DFT results

zinc-blende SiSn, (111) biaxial strain, ε = +0.75% by evGW0@r2SCAN → calculated lowest direct band-gap energy E_dir 1.278 eV
LiLaTe2 (R-3m) by WC → calculated lowest direct band-gap energy E_dir 1.831 eV
scheelite strontium tungstate, [110] axis strained uniaxially by +1.5% by r2SCAN → calculated lowest direct band-gap energy E_dir 4.811 eV
Sr2AuO2I (R-3m) by GW (G0W0@r2SCAN) → calculated lowest direct band-gap energy E_dir 3.860 eV
B3P2As (P3m1) by PBEsol → calculated lowest direct band-gap energy E_dir 2.598 eV
Al2Se3S2 (Cm) by RS-DDH → calculated lowest direct band-gap energy E_dir 3.017 eV
SnPt3S8 (C2/m), (100) biaxial strain, ε = +1.2% by PBE0 → calculated lowest direct band-gap energy E_dir 2.388 eV
Li7TaO6 (R3), (10-10) biaxial strain, ε = +1% by r2SCAN → calculated lowest direct band-gap energy E_dir 5.158 eV